formula  space group  system  method  result
Sn2HfTiO6 (tin hafnium titanium oxide)  Fm-3m, no. 225  -  PBE  volume 13.2 Å3/atom
Au-Sn compound AuSn2  Fm-3m, no. 225  -  LDA  DOS near EF (about ±0.2 eV) 0.533 states/eV per atom
BiSbSTe2  R3m, no. 160  -  r2SCAN  average electron effective mass 0.52 m0
Hf3Se5Te  -  sheet, uniaxial ε = +0.8% along the shortest lattice translation  PBE  ionization energy 5.32 eV
SiGe  P3m1, no. 156  +2.4% [11-20] uniaxial strain  LDA  volume 20.9 Å3/atom
β-quartz SiO2  -  -3% [1-100] uniaxial strain  PBEsol  average lateral strain 0.967 %
Sn5Ge3Si2  Cm  -  PBE  volume 29.1 Å3/atom
TaCo4Al  P-3m1  no spin  r2SCAN  computed electronic band gap 0.00 eV